DFT results

Compound & Symmetry & Method & Total magnetic moment per atom [Bohr magnetons per atom] \\
\hline
RbBF4 & Pnma & r2SCAN+rVV10 & 0.00 \\